First-principles data

When layered hexagonal AlN alloyed with Ca and Zr (8.33% and 8.33% of the cation sublattice, respectively), flat layers imposed (in-plane cell vectors of the wurtzite phase's (0001) plane scaled by -3% biaxial strain, one special quasi-random Al40Ca4Zr4N48 cell) is calculated with r2SCAN (remark: not checked against measurements), the energy relative to the wurtzite film is 574.6 meV per formula unit. When layered hexagonal AlN alloyed with Zn and Ti (16.7% and 16.7% of the cation sublattice, respectively), flat layers imposed (in-plane cell vectors of the wurtzite phase's (0001) plane scaled by +1% biaxial strain, one special quasi-random Al32Zn8Ti8N48 cell) is calculated with LDA (remark: not checked against measurements), the energy relative to the wurtzite film is 228.2 meV per formula unit.